Within r2SCAN-D4//ωB97X-D3(BJ), the gas-phase dissociative electron attachment e⁻ + Cr(CO)4(PMe3) → Cr(CO)3(PMe3)⁻ + CO (remark: not checked against measurements; a ground state's spin is unsure) is found to have a thermodynamic threshold energy at 0 K of 0.77 eV.

Within B2GP-PLYP-D3(BJ)//ωB97X-D3(BJ), the gas-phase dissociative electron attachment e⁻ + InCp3 → InCp2 + Cp⁻ (remark: not checked against measurements) is found to have a thermodynamic threshold energy at 0 K of 0.38 eV.

the dipolar dissociation (DD) channel e⁻ + PCl2(NiPr2) → Cl⁻ + [PCl(NiPr2)]⁺ + e⁻ (gas phase) was studied in PBE0-D3(BJ)//ωB97X-D3(BJ) (remark: not checked against measurements), where its thermodynamic threshold energy at 0 K equals 6.39 eV.

Within CCSD(T)//ωB97X-D3(BJ), the gas-phase dissociative electron attachment e⁻ + SbMe2(NEtMe) → SbMe(NEtMe)⁻ + CH3 (remark: not checked against measurements) is found to have a thermodynamic threshold energy at 0 K of 1.46 eV.

Within r2SCAN-D4//ωB97X-D3(BJ), the gas-phase dissociative electron attachment e⁻ + Te(NH2)(NHtBu) → Te(NHtBu)⁻ + NH2 (remark: not checked against measurements) is found to have a thermodynamic threshold energy at 0 K of 0.55 eV.

Within PBE0-D3(BJ)//ωB97X-D3(BJ), the gas-phase dissociative electron attachment e⁻ + ScH(OiPr)2 → Sc(OiPr)2⁻ + H (remark: not checked against measurements) is found to have a thermodynamic threshold energy at 0 K of 2.33 eV.

the gas-phase dissociative ionization e⁻ + S(OEt)2 → S(OEt) + OEt⁺ (rearranged) + 2 e⁻ was studied in r2SCAN-D4//ωB97X-D3(BJ) (remark: not checked against measurements), where its thermodynamic threshold energy at 0 K equals 8.91 eV.

Within PBE0-D3(BJ)//ωB97X-D3(BJ), the gas-phase dissociative ionization e⁻ + In(NH2)(NHtBu)2 → In(NHtBu)2 + NH2⁺ + 2 e⁻ (remark: not checked against measurements) is found to have a thermodynamic threshold energy at 0 K of 13.97 eV.